Compound & Symmetry & Method & Calculated band gap [eV] \\
\hline
NaTl$_2$O$_2$F$_3$ & R$\bar{3}$m & DFT-HSE06 & 1.8 \\
BaThTa$_2$O$_8$ & I$\bar{4}$ & DFT-r2SCAN & 5.0 \\
Se$_2$S & C2 & DFT-HSE06 & 2.0 \\
Pb$_2$Bi$_4$Sb$_2$Te$_{11}$ & R$\bar{3}$m & DFT-HSE06 & 0.7 \\
Hf$_2$MnIr & Fm$\bar{3}$m & DFT-r2SCAN & 0.0 \\
SrMnO$_2$ & I$\bar{4}$2d & r²SCAN+U & 1.7 \\
Sr$_2$Co$_2$O$_5$ & Cmmm & DFT-HSE06 & 2.7 \\
1T-VSeS & - & DFT-HSE06 & 0.1 \\